Simulation summary

RPBE-D3//r2SCAN+rVV10 run on Hf(NMe2)4 adsorbed on hydroxylated monoclinic ZrO2(-111), with 2.3 terminal OH, 2.3 bridging OH and 2.3 H2O per nm², coverage 0.75 per nm², reacted: HfC8H25N4 (with H from the surface, on O and Zr) (remark: not checked against measurements; other products may be lower) finished: energy change on reactive adsorption of the gas-phase molecule (negative if exothermic) = -2.87 eV
r2SCAN+rVV10 run on non-crystalline GeSe2, reaction Ge-Se + NH3 → Ge-NH2 + H-Se of one molecule with one Ge-Se bond, at one 2.35 Å bond picked as typical, with the attacked Ge bonded to 4 Se, and the leaving Se to 2 Ge at an angle of 107° to the bond (remark: this method missed its lab check on reaction energies; a learned potential made the glass) finished: ΔrG at 25 °C and gas partial pressures of 1 bar each = 1.14 eV, ΔrG at 400 °C and gas partial pressures of 1 bar each = 1.72 eV, ΔrG at 900 °C and gas partial pressures of 1 bar each = 2.43 eV
r2SCAN+rVV10 run on SiBCN (amorphous, 8 at% H, model formula Si28B24N54C8H10), reaction B-C + CH3OH → B-OCH3 + H-C of one molecule with one B-C bond, at one 1.53 Å bond picked for a low transition state, with the attacked B bonded to 2 N and 1 C, and the leaving C to 2 B and 2 Si at angles of 86°, 113° and 129° to the bond (remark: this method missed its lab check on reaction energies; the glass is a bond-switching model; this glass's gap and easiest reactions may be those of defects) finished: ΔrG at 25 °C and gas partial pressures of 1 bar each = 0.21 eV, ΔrG at 400 °C and gas partial pressures of 1 bar each = 0.94 eV, ΔrG at 900 °C and gas partial pressures of 1 bar each = 1.87 eV
harmonic transition-state theory on RPBE//rev-vdW-DF2 run on reaction Hf(HN(CH3)2)(N(CH3)2)3(NH)* → Hf(N(CH3)2)3(NH)* + HN(CH3)2* on Hf/N-terminated HfN(100) (remark: no saddle was found on the path) finished: log10 k_fwd (s⁻¹) at 200 °C = 11.8, log10 k_fwd (s⁻¹) at 300 °C = 12.2, log10 k_fwd (s⁻¹) at 400 °C = 12.5, log10 of the reverse rate constant in s⁻¹ at 300 °C, per site at unit coverages = 1.1
ωB97M-V/SMD//B3LYP-D4 run on NH3-assisted Si-N hydrolysis step in aqueous etching of SiCN (modeled by the Si(CH3)(OH)2-NHSiH3 cluster), 3 further explicit waters, etchant at 1 mol/L, associative path (remark: this method missed its lab check) finished: reactant complex (RC) electronic energy relative to infinitely separated reactants = -43.4 kJ mol⁻¹, Eel(TS1) − Eel(separated reactants) for Si–O bond formation with H transfer = 0.2 kJ mol⁻¹, electronic energy of the first intermediate (adduct) relative to the separated reactants = -20.1 kJ mol⁻¹, electronic energy of TS2 (H transfer) relative to the separated reactants = 7.4 kJ mol⁻¹, electronic energy of the addition intermediate Int2 relative to the separated-reactant asymptote = -36.5 kJ mol⁻¹, electronic energy of TS3 (Si-N bond cleavage) relative to the separated reactants = -35.0 kJ mol⁻¹
scalar-relativistic CCSD(T) run on an isolated pair of neutral Sn and Ta atoms, lowest electronic state found, head-on collision, by centre-of-mass energy (remark: not checked against measurements; lacks spin-orbit coupling, which matters here) finished: minimum internuclear distance at a collision energy of 100 eV = 1.241 Å
r2SCAN+rVV10 run on polar orthorhombic Hf0.5Zr0.5O2 (space group 29) with a cation-site Ti fraction of 12.5%, clamped to the polar phase's (111) plane at 0% biaxial strain, in its own lowest orientation, one quasi-random Hf14Zr14Ti4O64 cell (remark: not checked against measurements) finished: shortest pseudocubic lattice parameter = 4.991 Å, intermediate axis length of the pseudocubic unit cell = 5.036 Å, longest pseudocubic axis = 5.240 Å
HSE run on free-standing puckered GeS ML with Se at one S site finished: equilibrium charge state at midgap = 0.00 e, only thermodynamically stable charge state = 0.00 e
LC-ωPBE-D3(BJ)/SMD//B3LYP-D4 run on reaction Si(OH)3-OHf(OH)3 + H3PO4 (aqueous Si–O cleavage, Hf silicate cluster model), 3 further explicit waters, etchant at 1 mol/L, associative path (remark: this method missed its lab check; includes the metal's uptake of water; the metal may hold too few waters; forms with a further bridge, which can be much lower, were left out) finished: ΔG(TS4) vs. separated reactants (Si–O cleavage, 25 °C) = 2.4 kJ mol⁻¹
HSE06 ΔSCF on r2SCAN+rVV10 geometries run on (2×2) adatom and rest-atom reconstruction of bare Si(111), C atom (bonded to O and 2 C, and to Si of the surface) of intact adsorbed acetylacetone (enol), coverage 0.65 per nm² (remark: not checked against measurements; the real surface's full reconstruction is left out; at best metastable, as a reacted form is lower) finished: ΔBE(C 1s) vs. C bound to O and 2 C in Hacac(g), with bonds of 1.25, 1.43 and 1.50 Å to heavy atoms = -2.44 eV
HSE run on β-trisilicon tetranitride in P6_3/m, Re atom occupying a Si lattice site (Re_Si), charge 0, spin 1/2, about Cs symmetry finished: total net spin on nitrogen atoms = 0.25 electrons, total net spin on rhenium atoms = 0.71 electrons, total net spin on silicon atoms = 0.04 electrons
rev-vdW-DF2 run on α-cristobalite SiO2(101) with 4.9 single silanols per nm², band of the O-H stretch of hydrogen-bonded OH bonded to Si (the higher in wavenumber of 2 such; one mode per cell) at the reacting site before the step O-Ru(C5H5)(CO)2* + H2O → O-Ru(OH)(CO)2* + CpH (earlier: RuCpEt(CO)2 binds at O-H and loses Et as C2H6), 1.6 nm² cell finished: ⟨d⟩ of the stretching bonds = 0.985 Å
HSE06 on r2SCAN geometries run on amorphous In-Zn oxide (In:Zn = 1:5), O atom (bonded to 2 In and 3 Zn; 3.85 Å from the defect) at an O vacancy holding one H (charge +1; as H on metal; the missing O was bonded to 2 In and 2 Zn; nearest metals Zn at 1.9 Å, In at 2.2 Å, In at 2.4 Å, Zn at 2.7 Å and Zn at 3.6 Å) (remark: such values missed their lab check; a learned potential made the glass) finished: C_Q(¹⁷O) = -1.10 MHz
GGA-PBEsol run on monolayer of SnS-type PbGeS2 whose upper sublayer holds Ge and S and whose lower sublayer holds Pb and S, in a form that is relaxed from a start with the two planes slid opposite ways, and the metals close together between the chalcogens, on the polar form's lattice (remark: not checked against measurements) finished: E − E_polar = 361.25 meV per 4-atom cell
r2SCAN on r2SCAN+rVV10 geometries run on am-HfO2 with a surface OH concentration of 6.7 per nm², surface O atom (bonded to H and Hf, and to Hf of the adsorbate; 0.1 Å above the adsorbate-free surface's top heavy atom) beside reacted Hf(NEtMe)4 (turned into C12H33HfN4 (with H from the slab, on O)), coverage 0.42 per nm² (remark: one small patch, and a learned potential made the glass; other products may be lower) finished: Bader effective charge of oxygen in the ground state = -1.30 e, Bader charge on core-ionised O, counting the hole's positive charge = -0.86 e
r2SCAN on HSE06 geometries run on hexagonal lanthanum(III) oxide in P-3m1, N–N defect pair (N_O–N_O), charge +2, spin 1, on the O site with 6 La at a mean 2.73 Å and the O site with 4 La at a mean 2.39 Å, about Cs symmetry, nucleus: N with 1 N at 1.26 Å and 3 La at 2.46 to 2.61 Å, part of the defect, 1.26 Å from the atom with the most spin (remark: the sign means little, as η is near 1) finished: ¹⁴N NQCC = -0.55 MHz
rev-vdW-DF2 run on pristine (111) facet of Pt, ordered monolayer of the carboxylic acid C13H10O2 (R-COOH → RCOO* + ½ H2, R = biphenyl-4-yl), 4.28 molecules per nm², 2 per cell (remark: this kind of calculation missed its lab check) finished: coating thickness t (highest atom of the surface before coating to highest atom of the monolayer, H ignored) = 11.3 Å
LAK on r2SCAN geometries run on a-InZnO (In:Zn = 2:1), Zn atom (bonded to 4 O; 3.44 Å from the defect) at an O vacancy (charge 0; the missing O was bonded to 3 In and 1 Zn; nearest metals In at 1.7 Å, In at 2.2 Å, Zn at 2.3 Å, In at 2.7 Å and Zn at 3.4 Å) (remark: such values missed their lab check; a learned potential made the glass; it may ionize in a larger cell) finished: C_Q(⁶⁷Zn) = 27.1 MHz
PBEsol on r2SCAN+rVV10 geometries run on short-circuited CoSi2(001)/Hf0.5Zr0.5O2(001)/CoSi2(001) capacitor with a ferroelectric Pca2_1 film and Si-terminated electrodes, 8 cation planes thick, ordered alloy, fluorite-type CoSi2 strained to fit the film, abrupt single-domain model, polarization counted from cubic fluorite, with 1/2 H added for each outermost cation at its top interface, polarized toward the top interface (remark: not checked against measurements; the electrode is strained by up to 5.1%) finished: top-interface CBO shift from the stoichiometric-interface value = -0.45 eV
harmonic transition-state theory on RPBE//rev-vdW-DF2 run on surface reaction cyclo[C(CH3)(SiCl3)CHCHCHCH]* → (MeCp)* + SiCl3* over Si-terminated ZrSi2(021), axis setting c < a < b (remark: further bonds break past the saddle) finished: log10 of the reverse rate constant in s⁻¹ at 300 °C, per site at unit coverages = -4.7, log10 of the reaction probability per gas-surface collision at 300 °C = -17.7
r2SCAN on HSE06 geometries run on 4H-carborundum in P6_3mc, defect pair of a vanadium atom occupying a Si lattice site and the Si vacancy, 4H polytype, charge -2, spin 1/2, on the hexagonal site of Si and the quasi-cubic site of Si, about C1 symmetry, nucleus: Si with 4 C at 1.83 to 1.91 Å, 1.83 Å from the atom with the most spin, the lower in isotropic coupling's size of 2 such (remark: the ground state is unsure; the isotropic part lacks core polarization) finished: ²⁹Si isotropic hf coupling (Axx + Ayy + Azz)/3 = 26.5 MHz, ²⁹Si dipolar hyperfine coupling T (A∥ = a_iso + 2T) = 0.49 MHz
ωB97M-V/SMD//B3LYP-D4 run on Zr–O bond cleavage by H3PO4 in the zirconium silicate cluster model Zr(OSiH3)2(OH)-OSiH3 in aqueous solution, 3 further explicit waters, etchant at 1 mol/L, a path on which the metal first binds the new group (remark: this method missed its lab check; the metal has fewer neighbors than in many solids, so may react far more easily than its film; the metal may hold too few waters; ωB97M-V's barriers on metals are below measured ones; forms with a further bridge, which can be much lower, were left out) finished: activation free energy at 25 °C (largest rise from the reactants or any earlier minimum) = 52.1 kJ mol⁻¹, log10 of the pseudo-first-order Eyring rate constant per bond in s⁻¹ at 25 °C and 1 mol/L etchant = 3.7
optB88-vdW//rev-vdW-DF2 run on reaction Ni(tmeda)Cl2* → NiCl2* + tmeda* on Al/Ni-terminated NiAl(110) precovered with 5.5 C2H5 per nm², 1.64 nm² cell, tmeda: tetramethylethylenediamine (remark: the same calculation in rev-vdW-DF2 missed its lab check on clean surfaces' barriers; the layer has a lower arrangement that the search missed; the search may have missed a lower arrangement of the layer; any barrier to entering the layer is left out; DFT didn't follow the whole path) finished: Ea,app (from the gas-phase reactant) = -0.51 eV
RPBE ΔSCF on r2SCAN+rVV10 geometries run on pristine cobalt (0001) substrate, surface Co atom (bonded to 9 Co, and to O of the adsorbate; 0.1 Å below the adsorbate-free surface's top heavy atom; one of 2 alike) beside intact adsorbed MoOCl4, coverage 1.19 per nm² (remark: its lab check passed, but had no case like this; at best metastable, as a reacted form is lower; about the mean of a spin-split line) finished: Co 2p3/2 core-level shift with respect to the substrate line = -0.07 eV